formula & symmetry & case & theory & remark & result \\
\hline
monoclinic Cd$_2$ZnSSe$_2$ & Cm & - & PBE & - & mean atomic volume 26.3 Å3/atom \\
orthorhombic WTiIr$_2$O$_8$ & Immm & - & PET-OMat-S (machine-learned potential) & - & mean atomic volume 11.2 Å3/atom \\
monoclinic Pb$_5$Se$_4$Te & C2/m & (110)-oriented surface, 8.2 Å film & WC & - & E$_{vac}$ − E$_{VBM}$ 4.63 eV \\
trigonal Cd$_2$ZnTe$_3$ & P3m1 & (11$\bar{2}$0)-oriented surface, 9.2 Å film & HSE06@PBE & - & calculated smallest valence-to-conduction band gap at the same k-point 2.128 eV \\
monoclinic MgZnCl$_4$ & Pc & - & PBEsol & doubtful & orientationally averaged effective hole mass (harmonic average) 1.565 m₀ \\
hexagonal ScSn$_3$ & P6$_3$/mmc & (0001)-oriented surface, 8.4 Å film & LDA & doubtful: it includes the strain energy of another functional's geometry & γ$_{surf}$ 0.49 J m⁻² \\
Ga2PSb & Pmn21 & (110) surface, 10.7 Å film & MACE-MPA-0 (machine-learned potential) & - & γ$_{surf}$ 0.39 J m⁻² \\
hexagonal ZrMoS$_4$ & P$\bar{6}$m2 & neutral sulfur vacancy (VS) (next to 3 Mo), 54-atom cell & r2SCAN+D3(BJ) & - & DOS near E$_F$ (about ±0.4 eV) 0.229 states/eV per atom \\